First-principles data

1. SnGeO3 (C2/c): r2SCAN root-mean-square displacement of Sn along one axis at 298 K 0.091 Å, root-mean-square displacement of Ge along one axis at 298 K 0.073 Å, root-mean-square displacement of O along one axis at 298 K 0.112 Å
2. IrS2 (Pnma): r2SCAN root-mean-square displacement of Ir along one axis at 298 K 0.051 Å, root-mean-square displacement of S along one axis at 298 K 0.061 Å
3. 1T-Gd2CCl2 (P-3m1): r2SCAN+rVV10 root-mean-square displacement of Gd along one axis at 298 K 0.084 Å, root-mean-square displacement of C along one axis at 298 K 0.097 Å, root-mean-square displacement of Cl along one axis at 298 K 0.103 Å
4. SrSF (Cmce): r2SCAN root-mean-square displacement of Sr along one axis at 298 K 0.093 Å, root-mean-square displacement of S along one axis at 298 K 0.104 Å, root-mean-square displacement of F along one axis at 298 K 0.108 Å
5. Tm3Au3Sb4 (I-43d): r2SCAN root-mean-square displacement of Tm along one axis at 298 K 0.096 Å, root-mean-square displacement of Au along one axis at 298 K 0.096 Å, root-mean-square displacement of Sb along one axis at 298 K 0.084 Å
6. CuAlO(AsO4) (P21/c): r2SCAN root-mean-square displacement of Cu along one axis at 298 K 0.086 Å, root-mean-square displacement of Al along one axis at 298 K 0.075 Å, root-mean-square displacement of As along one axis at 298 K 0.074 Å, root-mean-square displacement of O along one axis at 298 K 0.096 Å
7. Cr3IrN (Pm-3m): r2SCAN root-mean-square displacement of Cr along one axis at 298 K 0.070 Å, root-mean-square displacement of Ir along one axis at 298 K 0.062 Å, root-mean-square displacement of N along one axis at 298 K 0.060 Å
8. BaSr3Sb2O (I4mm): r2SCAN+rVV10 root-mean-square displacement of Ba along one axis at 298 K 0.110 Å, root-mean-square displacement of Sr along one axis at 298 K 0.103 Å, root-mean-square displacement of Sb along one axis at 298 K 0.098 Å, root-mean-square displacement of O along one axis at 298 K 0.106 Å